{"compound": "Pt2Cu13", "space_group": "P-1", "system": "(001) surface, 10.9 Å film", "method": "rev-vdW-DF2", "DOS within ~0.2 eV of E_F [states/eV per atom]": 0.333}
{"compound": "orthorhombic Ca2Ni2Zn", "space_group": "Immm", "method": "r2SCAN-L", "DOS within ~0.2 eV of E_F [states/eV per atom]": 0.524}
{"compound": "tetragonal Pt7SnSb2", "space_group": "I4/mmm", "system": "(100)-oriented surface, 5.9 Å thick film", "method": "r2SCAN", "DOS within ~0.2 eV of E_F [states/eV per atom]": 0.690}
{"compound": "tetragonal Ta5W4Cu", "space_group": "P4/mmm", "system": "(110)-oriented surface, 9.1 Å thick film", "method": "PBEsol", "DOS within ~0.2 eV of E_F [states/eV per atom]": 0.879}
{"compound": "MgRuNiGa", "space_group": "F-43m", "system": "(110) surface, 10.5 Å film", "method": "HSE06", "remark": "doubtful", "DOS within ~0.2 eV of E_F [states/eV per atom]": 0.406}
{"compound": "cubic Cs2TcBr6", "space_group": "Fm-3m", "method": "TM", "remark": "doubtful: the average over energy may be far from the value at the Fermi level itself, and can even change the other way", "DOS within ~0.2 eV of E_F [states/eV per atom]": 1.520}
{"compound": "Y3Sb2Se", "space_group": "P-3m1", "system": "(11-20) surface, 4.2 Å film", "method": "N12", "DOS within ~0.2 eV of E_F [states/eV per atom]": 0.519}
{"compound": "rhombohedral Co2AgSn4", "space_group": "R-3m", "system": "(10-11)-oriented surface, 10.7 Å thick film", "method": "PBEsol", "DOS within ~0.2 eV of E_F [states/eV per atom]": 0.767}
{"compound": "hexagonal Au7Cu2", "space_group": "P-62m", "system": "(10-10)-oriented surface, 13.3 Å thick film", "method": "vdW-DF-cx", "DOS within ~0.2 eV of E_F [states/eV per atom]": 0.263}
{"compound": "tetragonal NbNi2Si2", "space_group": "I4/mmm", "system": "(100)-oriented surface, 5.4 Å thick film", "method": "HSE06", "DOS within ~0.2 eV of E_F [states/eV per atom]": 0.540}
{"compound": "tetragonal BaCo2B2", "space_group": "I4/mmm", "method": "PBEsol", "DOS within ~0.2 eV of E_F [states/eV per atom]": 0.380, "VRH shear modulus G [GPa]": 60.54, "aggregate Young's modulus Y (VRH) [GPa]": 152.7, "elastic constant C11 [GPa]": 246.2, "elastic constant C12 [GPa]": 71.81, "elastic constant C13 [GPa]": 50.03}
{"compound": "rhombohedral Fe2Co3", "space_group": "R-3m", "method": "r2SCAN", "remark": "not the ground state", "DOS within ~0.2 eV of E_F [states/eV per atom]": 0.785, "spin polarisation of the electronic states near the Fermi level [%]": -67.15, "maximum site-projected spin moment [μ_B]": 2.718}
{"compound": "CaNi2SiAs", "space_group": "I4mm", "system": "(100) surface, 6.0 Å film", "method": "r2SCAN+rVV10", "DOS within ~0.2 eV of E_F [states/eV per atom]": 0.593}
{"compound": "L12 AgCu3", "system": "(111)-oriented surface, 8.6 Å thick film", "method": "PBEsol", "DOS within ~0.2 eV of E_F [states/eV per atom]": 0.275}
{"compound": "HfZrCuSi4", "system": "slab cut parallel to the (001) plane, ca. 7 Å thick, in the ordered crystal's own setting, outermost Cu sites occupied by Ag", "method": "HSE06", "DOS within ~0.2 eV of E_F [states/eV per atom]": 0.248}
{"compound": "NiS2", "system": "slab cut parallel to the (100) plane, thickness ≈ 9 Å, Te substituted for the outermost S", "method": "HISS", "DOS within ~0.2 eV of E_F [states/eV per atom]": 0.495}